orthorhombic Pd2Se3 in Pmmn / r2SCAN+rVV10 / theoretical density 6.38 g/cm3 / E_hull (compound itself excluded from the hull) 74 meV atom⁻¹ / cohesive energy 3.67 eV atom⁻¹ / DOS(E_F) 0.13 per eV per atom
monoclinic Cu2HgSiSeS3 in Cm / HSE06 / calculated VBM–CBM gap 1.46 eV
orthorhombic LaAuS2 in Pnnm / the Wannier-Mott model (on r2SCAN's masses and permittivity) (remark: by the Wannier-Mott model) / calculated exciton binding energy E_b accounted for in the optical band gap 0.07 eV
C14 HfAl2 / r2SCAN / lowest energy change on exchanging the positions of two dissimilar atoms 2.81 eV
tetragonal ThFeAsN in P4/nmm / r2SCAN / V/N 18.1 Å³ per atom
tetragonal BaPt2S3 in P41212 / r2SCAN (remark: no self-trapped carrier was found) / energy gain upon hole self-trapping 0.00 eV
BaGaN in C2/m / r2SCAN+rVV10 / theoretical density 5.29 g/cm3 / E_hull (compound itself excluded from the hull) 68 meV atom⁻¹ / cohesive energy 4.02 eV atom⁻¹ / DOS(E_F) 0.25 per eV per atom
tetragonal Ti4CoPd in P4/mmm / r2SCAN+rVV10 / average vacancy-set energy 1.65 eV
(103)-oriented CuAl2-type Ta2Ni surface, no spin / r2SCAN / surface energy σ 3.03 J m⁻²
PdHf14ZrO32 in P1, (11-3) surface / r2SCAN (remark: may be polar) / surface energy σ 1.31 J m⁻²
orthorhombic ScFeSi in Pnma / r2SCAN+rVV10 / V/N 15.3 Å³ per atom
orthorhombic Tb3B2N4 in Immm / r2SCAN / formation energy from the elements -1.64 eV atom⁻¹
(331)-oriented cubic Th surface in Fm-3m / r2SCAN+rVV10 / surface energy σ 1.50 J m⁻²
triclinic TlO(CH4N2)(CH4PO3N2)(CH5PO3N2)2(OH)2 in P1 / r2SCAN+rVV10 / calculated min. direct gap 0.11 eV / calculated band gap in the presence of spin-orbit coupling 0.09 eV
orthorhombic La4Pt3Te in Cmcm / r2SCAN+rVV10 / total magnetic moment per atom 0.00 Bohr magnetons per atom
(110)-oriented tetragonal Zr2Au surface in I4/mmm / r2SCAN / surface energy σ 1.85 J m⁻²
hexagonal Zn2Ti3O8 in P63mc / HSE06 / electron complexity factor (HSE06) 4.5 / smallest principal electron effective mass (HSE06) 1.76 m_0 / minimum same-k energy spacing from the lowest conduction band to the next near the conduction band minimum in HSE06 0.00 eV / assured electron complexity factor (HSE06) 4.4 / assured electron density-of-states effective mass (HSE06) 6.23 m_0 / smallest HSE06 direct gap between the first and second conduction bands near the band edge (up to 5 eV) 0.00 eV
(110)-oriented cubic Y3InN surface in Pm-3m / r2SCAN+rVV10 / work function 2.81 eV
tetragonal LaPdSi3 in I4mm / r2SCAN / total magnetic moment per atom 0.00 Bohr magnetons per atom
CuIrF6 in R-3 / r2SCAN+rVV10 / theoretical density 6.54 g/cm3 / E_hull (compound itself excluded from the hull) -59 meV atom⁻¹ / cohesive energy 3.85 eV atom⁻¹
tetragonal Ir4Zn3Si in I4/mmm / r2SCAN / average vacancy-set energy 1.16 eV
monoclinic BaMg11Ag in C2/m / r2SCAN / modulus of rigidity (G) 20 GPa / elastic modulus 52 GPa
tetragonal TiNb7Si8O32 in I-42m / r2SCAN / theoretical density 4.70 g/cm3 / E_hull (compound itself excluded from the hull) 98 meV atom⁻¹ / cohesive energy 6.55 eV atom⁻¹ / DOS(E_F) 0.14 per eV per atom
Zr2Be2In in P-3m1, (01-11) surface / r2SCAN / surface energy σ 0.13 J m⁻²